Computed values

## SnSi4C [Imm2, no. 44], at 8 GPa
OFR2 results
density of states within about 0.2 eV of the Fermi level: 0.225 states/eV per atom

## Ta2RuAl3 [R-3m, no. 166], constrained to the Hf2RuAl3 lattice
N12 results
density of states within about 0.2 eV of the Fermi level: 0.802 states/eV per atom

## Ti3Pt5 [P4/mmm, no. 123]
HSE06 hybrid DFT results
density of states within about 0.2 eV of the Fermi level: 0.320 states/eV per atom

## CaPdAl6 [P4/mmm, no. 123]
DFT-LDA results
density of states within about 0.2 eV of the Fermi level: 0.293 states/eV per atom